Calculated properties

Calculations on hexagonal GeSb4Te7 in P-3m1 (-0.5% uniaxial strain along [0001]) with HSE06@PBE (remark: doubtful: the step to a band edge, which was taken from another method's bands, may not hold here) yield a calculated band gap of 0.25 eV. As measured, GeSb4Te7 (amorphous) has an optical gap of 0.5 eV (film, optical transmission). Calculations on BiSi3 in Im-3m (-1% biaxial strain in the (001) plane) with DFT-r2SCAN yield a volume of 20.5 Å³ per atom. Calculations on a 2D slab of GaTe with DFT (LDA) yield an ionization potential of 5.38 eV. Calculations on InTe in Fm-3m (-2.4% biaxial strain in the (001) plane) with DFT-PBEsol yield a density of states within about 0.2 eV of the Fermi level of 0.408 states/eV per atom, a mean Fermi velocity of 10.40 10⁵ m/s, an energy relative to the unstrained cell of 11.45 meV/atom and a mean in-plane stress, positive in tension of -2.631 GPa. With MACE-MPA-0 (machine-learned potential), we obtain for TaTiC₂ in #123 a formation energy of -0.82 eV per atom. Calculations on AlB5N4As2 in P3m1 (on the lattice of AlB5N4P2) with r2SCAN+rVV10 yield a density of states within about 0.4 eV of the Fermi level of 0.254 states/eV per atom. With PBE+D4, we obtain for ZnCdSeS in #25 a volume of 23.9 Å³ per atom. Calculations on MoSnS₄ in #8 with DFT (LDA) yield a volume of 18.9 Å³ per atom.